Relaxed structures from a DFT study of the aqueous cleavage of the Zr-O bond of Zr(OSiH3)2(OH)-OSiH3 (a cluster model of a silicate of Zr) by H3PO4; 3 further explicit waters

They can include metastable forms and fragments. Learned potentials proposed many of the starting structures.

The reactants' complex (19 H, 11 O, 1 P, 3 Si and 1 Zr atoms, singlet), relaxed in B3LYP-D4 in a continuum of water:
35
pbc="F F F"
O -0.413 -0.594 1.315
Zr 0.414 -0.868 -0.782
O -0.472 -2.645 -0.88
Si -1.592 -3.817 -0.712
O 0.955 -0.653 -2.685
Si 0.896 -0.141 -4.232
O 2.148 -1.342 0.064
Si 3.467 -1.202 1.014
O -3.159 3.472 1.505
P -1.914 2.478 1.373
O -1.36 2.446 2.871
O -0.865 3.026 0.445
O -2.49 1.131 0.999
O 0.973 1.053 2.963
O 0.874 1.333 -0.487
O -1.626 0.083 -1.279
H 0.175 -0.101 1.94
H -1.489 -4.456 0.627
H -1.401 -4.867 -1.748
H -2.962 -3.256 -0.859
H -0.412 -0.484 -4.852
H 1.975 -0.783 -5.028
H 1.074 1.334 -4.304
H 3.251 -1.89 2.314
H 3.773 0.228 1.285
H 4.645 -1.817 0.347
H -2.916 4.398 1.677
H -0.484 1.982 2.957
H 1.305 0.757 3.826
H -1.27 -0.096 1.337
H 1.723 1.496 2.534
H 0.199 1.998 -0.132
H 1.338 1.767 -1.22
H -2.075 0.528 -0.503
H -2.285 -0.498 -1.691

The products' complex (19 H, 11 O, 1 P, 3 Si and 1 Zr atoms, singlet), relaxed in B3LYP-D4 in a continuum of water:
35
pbc="F F F"
O 1.617 -0.543 -2.146
Zr 0.493 0.51 -0.494
O 1.127 2.224 -1.257
Si 1.556 3.508 -2.173
O 1.829 0.283 0.948
Si 2.859 -0.15 2.14
O -1.673 -1.97 1.928
Si -0.83 -2.048 3.354
O -3.232 1.147 -0.68
P -2.664 1.161 0.718
O -2.993 2.63 1.301
O -3.179 0.12 1.684
O -1.094 1.087 0.65
O 0.28 -2.817 -2.639
O -0.173 -1.61 -0.225
O -1.165 0.474 -2.123
H 1.894 -0.016 -2.913
H 2.141 3.052 -3.462
H 0.371 4.356 -2.466
H 2.565 4.334 -1.46
H 4.263 0.11 1.724
H 2.719 -1.596 2.452
H 2.581 0.63 3.374
H -1.751 -2.257 4.5
H 0.099 -3.195 3.239
H -0.061 -0.8 3.583
H -2.302 -1.178 1.828
H -2.779 2.731 2.243
H -0.391 -2.81 -3.342
H 1.225 -1.39 -2.491
H 0.746 -3.663 -2.736
H -0.229 -2.248 -0.968
H -0.785 -1.856 0.524
H -2.041 0.759 -1.71
H -1.023 1.03 -2.905

An intermediate (19 H, 11 O, 1 P, 3 Si and 1 Zr atoms, singlet), relaxed in B3LYP-D4 in a continuum of water:
35
pbc="F F F"
O -0.049 -0.509 -2.357
Zr 0.459 0.467 -0.382
O 0.475 2.312 -1.134
Si 0.113 3.829 -1.61
O 2.354 -0.07 -0.672
Si 3.546 -1.169 -0.474
O 0.611 1.144 1.559
Si 0.817 2.601 2.289
O 0.002 -1 2.952
P -0.327 -2.077 1.837
O -0.017 -1.428 0.491
O 0.7 -3.276 2.081
O -1.696 -2.647 1.986
O -2.129 -2.108 -2.438
O -3.209 -1.57 0.027
O -1.8 0.655 -0.327
H -0.833 -1.143 -2.409
H 0.935 4.819 -0.867
H 0.38 3.992 -3.064
H -1.323 4.131 -1.362
H 4.856 -0.485 -0.322
H 3.622 -2.077 -1.649
H 3.303 -1.996 0.741
H 2.139 3.185 1.943
H 0.745 2.425 3.763
H -0.241 3.557 1.872
H 0.271 -0.12 2.54
H -1.877 -3.041 -2.505
H 1.636 -3.03 1.978
H 0.681 -0.918 -2.848
H -2.572 -2.019 -1.56
H -4.156 -1.549 0.231
H -2.757 -2.021 0.789
H -2.394 -0.137 -0.187
H -2.265 1.273 -0.91

An intermediate (19 H, 11 O, 1 P, 3 Si and 1 Zr atoms, singlet), relaxed in B3LYP-D4 in a continuum of water:
35
pbc="F F F"
O -1.992 -0.648 -1.053
Zr -0.496 -0.321 0.519
O -1.71 -0.072 2.049
Si -2.625 0.224 3.377
O -0.216 -2.297 0.57
Si -0.236 -3.932 0.519
O 1.25 -0.426 -1.013
Si 2.298 -1.646 -1.489
O -0.711 3.014 -2.347
P 0.185 2.637 -1.203
O 1.551 2.057 -1.57
O 0.411 3.995 -0.364
O -0.505 1.634 -0.223
O 1.236 0.191 1.823
O 3.073 1.641 0.672
O -2.535 1.119 -2.85
H -2.241 -1.533 -1.359
H -1.757 0.344 4.578
H -3.589 -0.886 3.591
H -3.383 1.49 3.206
H 1.151 -4.467 0.503
H -0.939 -4.405 -0.703
H -0.939 -4.479 1.71
H 1.51 -2.741 -2.095
H 3.234 -1.065 -2.478
H 3.038 -2.151 -0.311
H -2.379 0.785 -3.747
H 1.453 0.53 -1.327
H 1.011 3.889 0.395
H 1.973 0.771 1.434
H 1.063 0.498 2.727
H 3.278 2.472 1.127
H 2.612 1.901 -0.165
H -1.864 1.847 -2.716
H -2.213 0.03 -1.786

An intermediate (19 H, 11 O, 1 P, 3 Si and 1 Zr atoms, singlet), relaxed in B3LYP-D4 in a continuum of water:
35
pbc="F F F"
O -1.333 -0.419 1.439
Zr 0.712 -0.342 0.34
O 1.369 0.904 1.761
Si 1.756 1.634 3.169
O -0.327 1.611 -0.405
Si -0.331 3.175 0.208
O 1.097 -2.09 1.195
Si 1.212 -3.436 2.114
O -2.429 -1.775 -2.76
P -1.315 -0.669 -2.497
O -1.945 0.679 -2.241
O -0.513 -0.747 -3.834
O -0.413 -1.098 -1.336
O 2.297 -0.132 -0.913
O 1.981 -0.325 -3.55
O -3.385 0.676 0.142
H -2.138 -0.035 0.981
H 2.123 3.055 2.936
H 2.912 0.951 3.809
H 0.608 1.596 4.113
H -0.812 3.159 1.606
H -1.246 3.97 -0.642
H 1.043 3.713 0.147
H 2.285 -3.28 3.132
H -0.072 -3.697 2.819
H 1.532 -4.615 1.267
H -3.171 -1.752 -2.132
H -3.03 0.689 -0.776
H -0.978 1.394 -1.145
H 3.133 0.296 -0.677
H 0.506 -0.587 -3.74
H 2.51 -1.076 -3.859
H 2.143 -0.267 -2.562
H -1.601 -1.283 1.789
H -4.182 0.127 0.103

An intermediate (19 H, 11 O, 1 P, 3 Si and 1 Zr atoms, singlet), relaxed in B3LYP-D4 in a continuum of water:
35
pbc="F F F"
O 2.146 -0.749 0.396
Zr 0.516 -0.074 -1.007
O -0.267 -1.88 -0.807
Si -0.773 -3.333 -0.262
O 1.618 -0.255 -2.637
Si 2.641 0.098 -3.862
O -1.036 0.959 -1.723
Si -2.317 1.936 -1.447
O 0.994 2.276 1.928
P -0.116 1.367 2.363
O -1.464 2.191 2.638
O 0.077 0.476 3.546
O -0.486 0.46 1.066
O -2.644 -0.904 1.349
O 1.598 1.881 -0.546
O 1.46 -1.721 2.731
H 2.897 -0.156 0.555
H 0.046 -4.416 -0.869
H -0.636 -3.425 1.216
H -2.195 -3.565 -0.624
H 3.483 -1.083 -4.186
H 1.876 0.482 -5.078
H 3.532 1.227 -3.488
H -3.449 1.167 -0.862
H -2.773 2.551 -2.72
H -1.959 3.025 -0.497
H -2.799 -1.154 2.274
H -1.674 2.844 1.947
H 0.922 -0.978 3.109
H -3.401 -0.344 1.109
H -1.334 -0.1 1.196
H 1.364 2.631 -1.114
H 1.427 2.165 0.409
H 1.892 -1.146 1.291
H 0.833 -2.451 2.607

A reactant or product on its own (9 H, 7 O, 1 P, 2 Si and 1 Zr atoms, singlet), relaxed in B3LYP-D4 in a continuum of water:
20
pbc="F F F"
O -1.848 -3.238 -1.266
P -1.386 -1.837 -1.2
O -2.284 -0.963 -2.185
O 0.126 -1.615 -1.659
O -1.411 -1.17 0.186
Zr -0.511 0.262 1.339
O -1.587 0.657 2.941
O 1.254 -0.383 1.894
Si 2.771 -1.001 1.876
O -0.312 1.81 0.165
Si -0.175 2.726 -1.19
H -2.048 -0.019 -2.233
H 0.354 -2.01 -2.519
H -2.258 1.347 3.056
H 3.342 -0.97 3.247
H 3.641 -0.203 0.975
H 2.744 -2.406 1.397
H -0.922 2.079 -2.302
H -0.741 4.076 -0.945
H 1.252 2.858 -1.578
